Computed values

wurtzite AlN (space group P63mc), B on Al's site next to Ca on Al's site, charge 0, spin 1/2, about Cs symmetry, nucleus: N with 3 Al at 1.91 to 1.92 Å, with the most spin by HSE06 => nitrogen-14 hyperfine interaction tensor eigenvalue closest to zero -11.9 MHz, ¹⁴N A-tensor eigenvalue of intermediate magnitude -12.1 MHz, largest-magnitude principal component of the nitrogen-14 hyperfine interaction 99.3 MHz, core polarisation term of the ¹⁴N isotropic HFCC -36.9 MHz
β-Si3N4, nearest-neighbor B_{Si}–Al_{Si} pair, charge -1, spin 1/2, about Cs symmetry, nucleus: N with 1 B at 1.59 Å and 2 Si at 1.73 Å, 2.58 Å from the atom with the most spin, mean of 2 alike by HSE06 => nitrogen-14 hyperfine interaction tensor eigenvalue closest to zero 3.14 MHz, ¹⁴N A-tensor eigenvalue of intermediate magnitude 3.17 MHz, largest-magnitude principal component of the nitrogen-14 hyperfine interaction 8.42 MHz, core polarisation term of the ¹⁴N isotropic HFCC -1.51 MHz
h-BN (space group P63/mmc), vacancy of B, at the measured lattice, charge 0, spin 1/2, about C2v symmetry, nucleus: N with 2 B at 1.40 to 1.41 Å, with the most spin, mean of 2 alike by HSE06 (remark: may be spin-contaminated) => nitrogen-14 hyperfine interaction tensor eigenvalue closest to zero 29.8 MHz, ¹⁴N A-tensor eigenvalue of intermediate magnitude 33.8 MHz, largest-magnitude principal component of the nitrogen-14 hyperfine interaction 149 MHz, core polarisation term of the ¹⁴N isotropic HFCC -39.1 MHz
wurtzite GaN (space group P63mc), Pt on Ga's site, charge -1, spin 1, about C3v symmetry, nucleus: N with 3 Ga at 1.90 to 1.91 Å and 1 Pt at 2.18 Å, 2.18 Å from the atom with the most spin, mean of 3 alike by HSE06 => nitrogen-14 hyperfine interaction tensor eigenvalue closest to zero 11.5 MHz, ¹⁴N A-tensor eigenvalue of intermediate magnitude 12.6 MHz, largest-magnitude principal component of the nitrogen-14 hyperfine interaction 24.5 MHz, core polarisation term of the ¹⁴N isotropic HFCC -4.49 MHz